Computed values

BEEF-vdW gives U2Ni2Sn (P4/mbm, No. 127) (remark: doubtful: it includes the strain energy of another functional's geometry) an E_f of -0.19 eV per atom. DFT-PBEsol predicts that the UMoC2(001) surface (Pnma, No. 62) (d_slab = 11.0 Å) has a surface energy of 3.32 J/m2. B3PW91 predicts that Ge-site In in GeS2 (I-42d, No. 122) (substitution level 1/16) has a calculated maximum gap around the Fermi energy of 3.302 eV and a maximum atom-resolved spin moment of 0.088 μ_B. As measured, undoped GeS2 (phase not stated) has a band gap of 3.4 eV. PET-OMat-S (machine-learned potential) predicts that the Ba2Sr6Au(111) surface (Fm-3m, No. 225) (d_slab = 14.1 Å) has a surface energy of 0.18 J/m2. DFT-PBEsol predicts that Fe-site Ru in FeCo3 (P-3m1, No. 164) (12.5% Ru doping) has a unit-cell edge length a of 2.460 Å, a c-axis lattice parameter of 15.76 Å, a ⟨dNN⟩ (dopant site, 12-fold coordination) of 2.450 Å and a per-atom volume change ΔV/V0 of 1.154 %. DFT (LDA) predicts that a neutral Al-on-As antisite (site 2 of 2) in Al4PAs3 (I-42m) (64-atom cell) has a net spin magnetisation per cell of 1.961 μ_B and a maximum atom-resolved spin moment of 0.571 μ_B. DFT (r2SCAN) gives the Pt7Ag5(100) surface (P2/m, No. 10) (d_slab = 5.9 Å) a mean density of states in a window of roughly ±0.2 eV centred on EF of 0.936 states/eV per atom. HSE12s gives the Ti2Mo2Ru(110) surface (I4/mmm, No. 139) (d_slab = 8.7 Å) a mean density of states in a window of roughly ±0.2 eV centred on EF of 0.531 states/eV per atom. DFT (r2SCAN) gives neutral N at an interstitial site in Pt4Cu3Sn (I4/mmm, No. 139) (32-atom cell, chemical potentials of the pure elements) a ΔEf of 3.23 eV. DFT-PBEsol predicts that CsRbMg4Hg4As6 (Fmmm, No. 69) has a V/N of 26.1 Å3/atom. GAM predicts that Ta4IrPdNi2Si8 (Cm, No. 8) (remark: doubtful: it includes the strain energy of another functional's geometry) has an E_f of -0.57 eV per atom. r2SCAN+D3(BJ) gives a 2D sheet of SnGeS2Se2 (Cm, No. 8) (4L) a cleaving energy of 0.33 J/m2. hybrid DFT (HSE06) gives the neutral Zr vacancy (next to 3 C and 2 O) in Zr8C4O3 (C2/m, No. 12) (30-site supercell) a mean density of states in a window of roughly ±0.4 eV centred on EF of 0.239 states/eV per atom. SOGGA gives the ZnInGeAs3(010) surface (Cm, No. 8) (d_slab = 4.1 Å) (remark: doubtful: it includes the strain energy of another functional's geometry) a surface energy of 0.51 J/m2. DFT (r2SCAN) gives In2Ga2AlSb5 (I-4m2, No. 119) a mh* (harmonic average over directions) of 0.072 m_0. hybrid DFT (HSE06) predicts that neutral Co on the Zr site in Zr2Co2Au (P4/mbm, No. 127) (30-site supercell) has a spin polarization near the Fermi level of 18.81 % and a maximum atom-resolved spin moment of 2.266 μ_B. B3LYP gives CaSO4 (I4_1/a, No. 88) a calculated maximum gap around the Fermi energy of 8.499 eV and a calculated HOMO-LUMO gap of 8.499 eV. hybrid DFT (HSE06) predicts that the YZrN2(110) surface (P4/mmm, No. 123) (d_slab = 9.4 Å) (remark: doubtful) has an electron work function of 1.60 eV. DFT-PBEsol gives In-site Hg (site 2 of 2) in In4Al3Sb7 (Imm2, No. 44) (substitution level 1/8) a substitutional energy of 0.67 eV. DFT-PBEsol gives Co-site Cu in TiFeCo4 (F-43m, No. 216) (substitution level 1/16) (remark: doubtful) a substitutional energy of 0.51 eV. r2SCAN+D3(BJ) gives the Cs2IrOCl5(001) surface (Cmcm, No. 63) (d_slab = 17.3 Å) a magnetic moment per atom of 0.22 Bohr magnetons per atom. HSE12s predicts that the (001) surface of ZrMoGe (Pnma) (12.4 Å film) has a mean density of states in a window of roughly ±0.2 eV centred on EF of 0.506 states/eV per atom. MS0 gives neutral Pd on the Hf site in Hf3PdNiAuAl3 (P3, No. 143) (27-site supercell) a mean density of states in a window of roughly ±0.4 eV centred on EF of 0.547 states/eV per atom. hybrid DFT (HSE06) gives N-site As in Lu2C3N6 (R32, No. 155) (substitution level 1/18) a calculated maximum gap around the Fermi energy of 3.629 eV and a calculated HOMO-LUMO gap of 3.629 eV. TASK gives marrite (AgPbAsS3) a calculated smallest direct gap of 2.150 eV. DFT (r2SCAN) gives Mo-site Nb (site 1 of 3) in TiMo3Al12 (Cm, No. 8) (substitution level 1/6) (remark: doubtful: the average over energy may be far from the value at the Fermi level itself, and can even change the other way) a mean density of states in a window of roughly ±0.4 eV centred on EF of 0.361 states/eV per atom. TPSSh gives O-site N (site 1 of 3) in melilite-type Sr2CuSi2O7 (7.14% N doping) (remark: doubtful) a calculated maximum gap around the Fermi energy of 2.159 eV. DFT (r2SCAN) predicts that the neutral Al vacancy in TaCoAl2 (P4/mmm, No. 123) (32-site supercell) has an average nearest-neighbor outward relaxation at the defect site of 0.007 Å and a largest displacement of a host atom of 0.059 Å. DFT (r2SCAN) gives the neutral Na vacancy (site 1 of 2) in Na2ZnO2 (P2_1/c, No. 14) (40-site supercell) a calculated maximum gap around the Fermi energy of 2.065 eV and a calculated HOMO-LUMO gap of 0.000 eV. hybrid DFT (HSE06) predicts that the ScCuOS(100) surface (P4/nmm, No. 129) (d_slab = 10.8 Å) (remark: doubtful: the cells may differ in a second way, such as a distortion that only some of them made, so their differences needn't come from the stated change) has a calculated band-gap energy of 2.66 eV. PET-OMat-S (machine-learned potential) predicts that the La2FeSnO6(11-20) surface (R-3, No. 148) (d_slab = 8.7 Å) (remark: not the ground state) has a surface energy of 0.93 J/m2. DFT-PBEsol gives Fe8Co2Si (C2/m, No. 12) a unit-cell edge length a of 14.21 Å, a lattice parameter b of 2.812 Å, a c-axis lattice parameter of 6.191 Å, a D_calc of 8.250 g/cc, an average nearest-neighbor distance of 2.406 Å and a cell angle beta (conventional cell) of 105.3 °.